Calculated properties

Zn₂Al [Fm3̄m, cubic] was studied in optB88-vdW, where its density of states N(E) averaged over approximately EF ± 0.2 eV equals 0.343 states/eV per atom and its ⟨vF⟩ equals 12.27 10⁵ m/s.